InGaZnO4 (space group P2/m), interstitial In, Ga and Zn ordered in rows, charge +3, on the In site with 6 O at 2.17 to 2.23 Å, atom: O with 2 Ga at 1.90 to 1.91 Å, 1 In at 2.05 Å and 1 Zn at 2.45 Å, 2.0 Å from the defect | HSE06 ΔSCF on r2SCAN geometries (remark: such values missed their lab check) | ΔEB(O 1s) relative to the same site in the perfect lattice: 1.15 eV | O 1s XPS chemical shift vs. the mean of all oxygen sites in the defect-free crystal: 1.42 eV